At the PET-OMat-S (machine-learned potential) level, Sc2PBi (No. 194) (remark: without LO-TO splitting) shows a maximum zone-center phonon frequency (no LO-TO splitting) of 321 cm⁻¹.

At the SevenNet-l3i5 (machine-learned potential) level, Mg5HgSe3Te3 (No. 156) (remark: without LO-TO splitting) shows a maximum zone-center phonon frequency (no LO-TO splitting) of 282 cm⁻¹.

According to PET-OMat-S (machine-learned potential), Fe3Pd5 (No. 123) (remark: without LO-TO splitting) has a maximum zone-center phonon frequency (no LO-TO splitting) of 241 cm⁻¹.

According to rVV10, C14H14N4O4 (P-1) (remark: without LO-TO splitting) has a maximum zone-center phonon frequency (no LO-TO splitting) of 3132 cm⁻¹.

According to MACE-MPA-0 (machine-learned potential), TaMnRh6 (No. 123) (remark: without LO-TO splitting) has a maximum zone-center phonon frequency (no LO-TO splitting) of 230 cm⁻¹.

According to MACE-MPA-0 (machine-learned potential), WOs2Ni (No. 123) (remark: without LO-TO splitting) has a maximum zone-center phonon frequency (no LO-TO splitting) of 197 cm⁻¹.

At the HSE06 level, Hf2AlC MAX phase (remark: without LO-TO splitting) shows a maximum zone-center phonon frequency (no LO-TO splitting) of 616 cm⁻¹.

According to PBEsol, MoAu (No. 221) (remark: without LO-TO splitting) has a maximum zone-center phonon frequency (no LO-TO splitting) of 114 cm⁻¹.

At the rVV10 level, C34H26 (No. 2) (at 0.5 GPa) (remark: without LO-TO splitting) shows a maximum zone-center phonon frequency (no LO-TO splitting) of 3127 cm⁻¹.

At the PBEsol level, YAgCuIn (No. 216) (remark: without LO-TO splitting) shows a maximum zone-center phonon frequency (no LO-TO splitting) of 176 cm⁻¹.

At the PET-OMat-S (machine-learned potential) level, Hf7P3 (No. 186) (remark: without LO-TO splitting) shows a maximum zone-center phonon frequency (no LO-TO splitting) of 370 cm⁻¹.

At the PET-OMat-S (machine-learned potential) level, FeAuPdMn (No. 119) (remark: without LO-TO splitting) shows a maximum zone-center phonon frequency (no LO-TO splitting) of 210 cm⁻¹.

According to PET-OMat-S (machine-learned potential), In2Ni3As (No. 166) (remark: without LO-TO splitting) has a maximum zone-center phonon frequency (no LO-TO splitting) of 288 cm⁻¹.

According to MACE-MPA-0 (machine-learned potential), Zr2PdPtGe2 (No. 26) (remark: without LO-TO splitting) has a maximum zone-center phonon frequency (no LO-TO splitting) of 232 cm⁻¹.

According to MACE-MPA-0 (machine-learned potential), Ti7Si4 (No. 166) (remark: without LO-TO splitting) has a maximum zone-center phonon frequency (no LO-TO splitting) of 399 cm⁻¹.

According to SevenNet-l3i5 (machine-learned potential), NiTa3Nb2Ru6 (No. 99) (remark: without LO-TO splitting) has a maximum zone-center phonon frequency (no LO-TO splitting) of 233 cm⁻¹.